{"formula": "zinc-blende SiGe", "sg": "F-43m", "case": "+2.25% uniaxial strain along [110], other dimensions held", "xc": "Tersoff (force field)", "total energy per atom referenced to zero strain [meV per atom]": 5.580, "uniaxial stress (tension positive) [GPa]": 3.688}